[revPBE] Ti2HfN2O (space group I4mm, No. 107), (110) slab, 6.5 Å thick film: N(E) within ~0.2 eV of EF = 0.450 states/eV per atom
[PET-OMAD-S (machine-learned potential)] Zn2HgCdP2BrCl (space group Cm, No. 8): polycrystalline transverse sound velocity = 1.633 km/s, Debye temperature from elastic wave velocities = 186.1 K
[DFT-PBE] Cd2SeTe (space group P3m1, No. 156), Sb-on-Te substitution (Sb(Te)), 1 out of 9: energy of substitution = 1.53 eV
[DFT-PBEsol] TiHfO4 (space group P2/c, No. 13), (001) slab, 10.1 Å thick film: calculated minimum direct band gap = 2.238 eV